Calculated properties

Within hybrid DFT (HSE06), Ca3Ag2Zn2P4 in P-3m1, #164 is found to have a calculated direct gap Eg^dir of 0.09 eV, a calculated E_gap with SO coupling of 0.08 eV and a calculated SOC-corrected minimum direct gap of 0.08 eV.

LaMnFeO5 in Pbam, #55 was studied in hybrid DFT (HSE06), where its calculated direct gap Eg^dir equals 3.05 eV.

Sr5Bi2O2 in P4/mmm, #123 was studied in hybrid DFT (HSE06), where its calculated direct gap Eg^dir equals 1.19 eV, its calculated E_gap with SO coupling equals 0.63 eV and its calculated SOC-corrected minimum direct gap equals 0.63 eV.

Within r2SCAN+rVV10, C6H18Cl2N18O4Zn in P3 is found to have a calculated direct gap Eg^dir of 4.80 eV.

Within hybrid DFT (HSE06), Pb4Sn2Sb2O13 in Imm2 is found to have a calculated direct gap Eg^dir of 2.90 eV, a calculated E_gap with SO coupling of 2.22 eV and a calculated SOC-corrected minimum direct gap of 2.78 eV.

Within hybrid DFT (HSE06), C5H6N6S4 in P-1, #2 is found to have a calculated direct gap Eg^dir of 3.53 eV and a calculated E_gap with SO coupling of 3.43 eV.

Within hybrid DFT (HSE06), Ba2CoB6O12 in R-3, #148 is found to have a calculated direct gap Eg^dir of 4.94 eV.

Within hybrid DFT (HSE06), CoIrCl6 in P1 is found to have a calculated direct gap Eg^dir of 0.96 eV.

PtC10N2H10Cl2 in P-1, #2 was studied in r2SCAN+rVV10, where its calculated direct gap Eg^dir equals 2.58 eV and its calculated E_gap with SO coupling equals 2.36 eV.

Within hybrid DFT (HSE06), C6H12O2N2 in P-1, #2 is found to have a calculated direct gap Eg^dir of 6.17 eV and a calculated E_gap with SO coupling of 6.01 eV.

K2RuOF4 in Pbam was studied in hybrid DFT (HSE06), where its calculated direct gap Eg^dir equals 2.68 eV.

Within hybrid DFT (HSE06), Ca6Bi2AsP in P2_1/c, #14 is found to have a calculated direct gap Eg^dir of 1.37 eV, a calculated E_gap with SO coupling of 1.05 eV and a calculated SOC-corrected minimum direct gap of 1.05 eV.

CdTe in P6_422, #181 was studied in hybrid DFT (HSE06), where its calculated direct gap Eg^dir equals 1.08 eV, its calculated E_gap with SO coupling equals 0.81 eV and its calculated SOC-corrected minimum direct gap equals 0.89 eV. In the lab, CdTe (F-43m) shows a band gap of 1.56 eV (0 K) and a band gap of 1.56 eV (bulk).

K2U2TiS6 in C2/m, #12 was studied in hybrid DFT (HSE06), where its calculated direct gap Eg^dir equals 0.74 eV.

Within hybrid DFT (HSE06), Ba2VH6 in Fm-3m is found to have a calculated direct gap Eg^dir of 3.05 eV.

Within hybrid DFT (HSE06), TlPrMo2O8 in P4/nnc, #126 (remark: 4f levels left out) is found to have a calculated direct gap Eg^dir of 4.64 eV, a calculated E_gap with SO coupling of 4.58 eV and a calculated SOC-corrected minimum direct gap of 4.59 eV.

Na3AsSO3·7H2O in P2_1, #4 was studied in hybrid DFT (HSE06), where its calculated direct gap Eg^dir equals 5.10 eV and its calculated E_gap with SO coupling equals 5.09 eV.

Within hybrid DFT (HSE06), NaLaUS4 in Imma, #74 is found to have a calculated direct gap Eg^dir of 2.36 eV.

Li2PbRh2O6 in C2/m, #12 was studied in hybrid DFT (HSE06), where its calculated direct gap Eg^dir equals 2.68 eV, its calculated E_gap with SO coupling equals 2.24 eV and its calculated SOC-corrected minimum direct gap equals 2.69 eV.

Eu2UF8 in I4/mmm, #139 was studied in hybrid DFT (HSE06), where its calculated direct gap Eg^dir equals 0.12 eV.

Na2In2(HPO4)4·H2O in P-1 was studied in hybrid DFT (HSE06), where its calculated direct gap Eg^dir equals 6.08 eV and its calculated E_gap with SO coupling equals 5.99 eV.

Within hybrid DFT (HSE06), Sr2ZnSbAs in Cmc21 is found to have a calculated direct gap Eg^dir of 1.37 eV, a calculated E_gap with SO coupling of 0.64 eV and a calculated SOC-corrected minimum direct gap of 1.31 eV.

NaPbIF2 in Cmcm was studied in hybrid DFT (HSE06), where its calculated direct gap Eg^dir equals 4.09 eV, its calculated E_gap with SO coupling equals 3.23 eV and its calculated SOC-corrected minimum direct gap equals 3.37 eV.

Within hybrid DFT (HSE06), Lu2TiO5 in Pnma, #62 is found to have a calculated direct gap Eg^dir of 5.25 eV and a calculated E_gap with SO coupling of 5.02 eV.